First-principles data

formula  space group  system  theory  remark  result
diamond cubic Si  Fd-3m  Mg on Si's site, charge 0, spin 1, about C3v symmetry, nucleus: Si with 4 Si at 2.35 to 2.36 Å, 3.69 Å from the atom with the most spin, mean of 6 alike  PBEsol on HSE06 geometries  -  Voronoi spin population of the atom 0.031 electrons
4H-SiC  P63mc  Fe on Si's site, 4H polytype, charge -1, spin 5/2, on the hexagonal site of Si, about C3v symmetry, nucleus: Si with 4 C at 1.85 to 1.90 Å, 3.08 Å from the atom with the most spin, mean of 3 alike  DD-PBE0 on HSE06 geometries  -  Voronoi spin population of the atom 0.022 electrons
α-quartz silicon(IV) oxide  P3_221, #154  pair made of zirconium at the silicon position and a missing oxygen atom, charge -1, spin 1/2, about C1 symmetry, nucleus: Si with 3 O at 1.68 Å, 2.66 Å from the atom with the most spin  PBEsol on HSE06 geometries  -  Voronoi spin population of the atom 0.133 electrons
baddeleyite-type hafnium dioxide  -  molybdenum at an interstitial site, charge -3, spin 1/2, about C1 symmetry, nucleus: Hf with 7 O at 2.04 to 2.25 Å, 4.4 Å from the atom with the most spin  HSE06  this charge is never the stable one  Voronoi spin population of the atom 0.008 electrons; d-orbital spin population in the atom's PAW sphere 0.007 electrons